Ag8Hg3Ge4RuTe8S8 (space group C2) by r2SCAN+rVV10 => theoretical density 6.23 g/cc, decomposition energy ΔEd (compound minus competing phases) 120 meV per atom, cohesive energy per atom 3.10 eV atom⁻¹
Hf3Ru4In (space group R-3m) by r²SCAN => theoretical density 13.14 g/cc, decomposition energy ΔEd (compound minus competing phases) 0 meV per atom, cohesive energy per atom 6.55 eV atom⁻¹, DOS at the Fermi level 0.46 per eV per atom
Y2Ti2Co15 (space group R-3m) by r²SCAN => theoretical density 7.77 g/cc, decomposition energy ΔEd (compound minus competing phases) 27 meV per atom, cohesive energy per atom 4.78 eV atom⁻¹, DOS at the Fermi level 0.62 per eV per atom
ErRhIn (space group P-62m) by LDA => theoretical density 10.95 g/cc, decomposition energy ΔEd (compound minus competing phases) 0 meV per atom, DOS at the Fermi level 0.60 per eV per atom
FeRh3Al4 (space group P4/mmm) by r²SCAN => theoretical density 7.58 g/cc, decomposition energy ΔEd (compound minus competing phases) 13 meV per atom, cohesive energy per atom 5.34 eV atom⁻¹, DOS at the Fermi level 0.15 per eV per atom
Ta3GaC (space group Cmcm) by revTPSS => theoretical density 14.41 g/cc, DOS at the Fermi level 0.40 per eV per atom
La2GaSe (space group Cmcm) by r²SCAN => theoretical density 6.17 g/cc, decomposition energy ΔEd (compound minus competing phases) 30 meV per atom, cohesive energy per atom 4.78 eV atom⁻¹, DOS at the Fermi level 0.55 per eV per atom
Fe3Pt4Al (space group Pmmm) by r²SCAN => theoretical density 14.43 g/cc, decomposition energy ΔEd (compound minus competing phases) 24 meV per atom, cohesive energy per atom 5.55 eV atom⁻¹, DOS at the Fermi level 0.48 per eV per atom